Simulation summary

1. reaction Ru(tmm)(CO)3* → Ru(tmm)(CO)2* + CO* on Ru(10-15) precovered with 2.4 tmm per nm², 1.69 nm² cell, tmm: trimethylenemethane: r²SCAN+rVV10//rev-vdW-DF2 (remark: the same calculation in rev-vdW-DF2 missed its lab check on clean surfaces' barriers; a ligand is bound by another atom than usual) activation barrier from the adsorbed reactant 0.04 eV
2. amorphous In-Ga-O with In:Ga = 1:5, O atom (neighbours Ga at 1.84 Å (which has 4 O), Ga at 1.89 Å (4 O), Ga at 1.95 Å (5 O); 2.39 Å from the defect) at an O vacancy holding one H (charge +1; as H on metal; the missing O was bonded to 4 Ga; nearest metals Ga at 1.9 Å, Ga at 2.2 Å, Ga at 2.3 Å, Ga at 2.5 Å and Ga at 3.3 Å): LAK ΔSCF on r²SCAN geometries (remark: not checked against measurements; a learned potential made the glass; without the cell's charged background, about 0.2 eV higher per unit of positive charge) core-level O 1s binding-energy shift (relative to its element's mean in the defect-free film) 0.55 eV
3. Si0.5Ge0.5(100), with OH on each dimer's Si and H on its Ge, on alternate sides of the row, Cl atom (in Cl3Si; bonded to Si; one of 3 alike) of reacted SiHCl3 (split into Cl3HOSi (with OH from the slab, with no bond to the surface) and H (on Si)), coverage 0.82 per nm²: PBEsol ΔSCF on r²SCAN+rVV10 geometries (remark: not checked against measurements; one random arrangement of the alloy; other products may be lower) core-level Cl 2p3/2 binding-energy shift (relative to Cl bonded to Si in gaseous SiHCl3) -1.72 eV
4. polar Pca2₁ phase of Hf$_{0.5}$Zr$_{0.5}$O$_{2}$ with 12.5 cat.% Y and 6.25 cat.% Mo, stress-free, one quasi-random Hf13Zr13Y4Mo2O64 cell, lowest unconstrained path found for polarization reversal in 32 formula units: HSE06 on r²SCAN+rVV10 geometries (remark: the saddle is unconfirmed) calculated band gap (at the transition state) 3.26 eV
5. m-Hf$_{0.5}$Zr$_{0.5}$O$_{2}$ (110) slab in vacuum (P21/c, 8 cation layers), Hf and Zr in alternate planes, with 3 × (O added as a peroxide) on each face per 38 Å² cell: r²SCAN+rVV10 (remark: not checked against measurements) mean bond length of O bound to 3 cations (at the face with the lower vacuum level) 2.07 Å, mean Bader charge of O bound to 3 cations (at the face with the lower vacuum level) -1.27 e, mean bond length of peroxide O bound to 1 cation (at the face with the lower vacuum level) 2.04 Å, mean Bader charge of peroxide O bound to 1 cation (at the face with the lower vacuum level) -0.57 e, mean bond length of peroxide O bound to 2 cations (at the face with the lower vacuum level) 2.18 Å, mean Bader charge of peroxide O bound to 2 cations (at the face with the lower vacuum level) -0.65 e
6. dissociation of adsorbed CH$_{4}$ into CH$_{3}$* and H* on the Al/Co-terminated (110) surface of CoAl at a CH$_{3}$ precoverage of 7.7 nm⁻², 0.91 nm² cell: harmonic transition-state theory on optB88-vdW//rev-vdW-DF2 (remark: the same calculation in rev-vdW-DF2 missed its lab check on clean surfaces' barriers; the program warned about an electronic state; the barrier may be too high, as the path starts above the reactants' lowest state) log10 of the backward rate constant in s⁻¹ (300 °C, per site at unit coverages) 8.3
7. hydroxyl-terminated monoclinic HfO$_{2}$ ($\bar{1}$11) (terminal OH: 2.3 nm⁻², bridging OH: 2.3 nm⁻², H$_{2}$O: 2.3 nm⁻²), intact adsorbed MoO2Cl2, coverage 0.76 per nm²: r²SCAN on r²SCAN+rVV10 geometries (remark: a bond of the surface opens) shift of the vacuum level by the adsorbate (relative to the adsorbate-free surface) 0.58 eV
8. zinc-blende InP, (P$_{In}$–C$_{P}$) defect complex, in its lowest form at each charge: DD-r²SCAN lowest principal value of the elastic dipole (positive if it expands the crystal) (charge 0) -19.3 eV, middle principal value of the elastic dipole (positive if it expands the crystal) (charge 0) -17.3 eV, highest principal value of the elastic dipole (positive if it expands the crystal) (charge 0) -10.9 eV
9. amorphous-phase GeSe$_{2}$, reaction Ge-Se + NH3 → Ge-NH2 + H-Se of one molecule with one Ge-Se bond, at one 2.4 Å bond picked for a low transition state, with the attacked Ge bonded to 4 Se, and the leaving Se to 2 Ge at an angle of 79° to the bond: r²SCAN on r²SCAN+rVV10 geometries (remark: barely checked against measurements; a learned potential made the glass; probably about 0.2 eV too low, to judge by coupled cluster on molecules; a higher saddle may lie on the way) transition-state energy (relative to the free gas and the empty glass) 0.47 eV, activation barrier (from the molecule's lowest state beside the bond) 0.78 eV
10. gas-phase protolysis Co(acac)2 + H2O2 → Co(acac)(OOH) + Hacac, Hacac: acetylacetone (enol), acac: acetylacetonate: collision-limit rate theory on PBE0-D3(BJ)//ωB97X-D3(BJ) (remark: the same calculation in ωB97M-V missed its lab check on rates; no saddle was found, and the real rate may be far lower) log10 of an upper bound on the rate constant in cm³ molecule⁻¹ s⁻¹ (100 °C, high-pressure limit) -21.5, log10 of an upper bound on the rate constant in cm³ molecule⁻¹ s⁻¹ (200 °C, high-pressure limit) -18.4, log10 of an upper bound on the rate constant in cm³ molecule⁻¹ s⁻¹ (300 °C, high-pressure limit) -16.5, log10 of an upper bound on the rate constant in cm³ molecule⁻¹ s⁻¹ (400 °C, high-pressure limit) -15.1
11. CaF2 (Fm-3m), interstitial H next to interstitial H, charge 0, D3d symmetry, local vibrational mode: the 3rd highest of 3, mainly a rattling of the whole H2 molecule: RPBE at r²SCAN's lattice harmonic wavenumber 606 cm-1
12. zinc-blende CdTe (No. 216), V$_{Cd}$, net spin 0 μB at charge 0 and 1 μB at charge -1: DD-r²SCAN (remark: one charge is never the lowest (negative U)) transition level above valence band (0/-1) 0.60 eV, transition level below conduction band (0/-1) 1.20 eV
13. orthorhombic Si2 Zr1 (No. 63), free-standing (010) slab, 1.73 nm thick,, 11 atomic layers, both faces Si-terminated and cut 2.14 Å above the next Zr layer, 300 K, current along [001]: PBEsol + non-self-consistent spin-orbit coupling on rescaled r²SCAN geometries (remark: not checked against measurements) ballistic conductance per width (Fermi level shifted by -0.2 eV) 13.2 G₀/nm, ballistic conductance per width (Fermi level shifted by -0.1 eV) 13.1 G₀/nm, ballistic conductance per width (Fermi level shifted by +0.1 eV) 10.4 G₀/nm, ballistic conductance per width (Fermi level shifted by +0.2 eV) 9.78 G₀/nm
14. amorphous-phase ZrSiO$_{4}$, reaction Zr-O + NH3 → Zr-NH2 + H-O of one molecule with one Zr-O bond, at one 1.93 Å bond picked for a low transition state and for a low product, with the attacked Zr bonded to 7 O, and the leaving O to 2 Zr at an angle of 116° to the bond: PBE0-D3(BJ) on r²SCAN+rVV10 geometries (remark: barely checked against measurements; a learned potential made the glass; other bonds change too; probably about 0.2 eV too low, to judge by coupled cluster on molecules; the search is unsure in glasses with a metal; the attacked bond doesn't fully break) transition-state energy (relative to the free gas and the empty glass) -0.08 eV, activation barrier (from the molecule's lowest state beside the bond) 0.79 eV
15. reaction Ru(C6H6)(chd)* → Ru(chd)* + C6H6* on Al-terminated RuAl(100) precovered with 4.3 C2H5 per nm², 1.61 nm² cell, chd: 1,3-cyclohexadiene: r²SCAN+rVV10//rev-vdW-DF2 (remark: the same calculation in rev-vdW-DF2 missed its lab check on clean surfaces' barriers; the barrier may be too high, as the path starts above the reactants' lowest state; the saddle has no imaginary mode on a rigid slab; the clean surface's value is doubtful) energy of the transition state less that on the clean surface, both relative to the gas 0.21 eV
16. α-Ga2O3 (R-3c) with Hf on 1.56% of the Ga sites (6.5×10²⁰ cm⁻³), periodic array of neutral dopants, at the undoped r2SCAN lattice, no spin-orbit coupling: LAK on r²SCAN geometries (remark: not checked against measurements) shift of the valence band edge on doping (aligned at the host's cores) -0.028 eV, spectral weight kept by the valence band edge 97 %, share of the valence band edge on Hf 0.0 %, shift of the conduction band edge on doping (aligned at the host's cores) 0.022 eV, spectral weight kept by the conduction band edge 99 %, share of the conduction band edge on Hf 0.3 %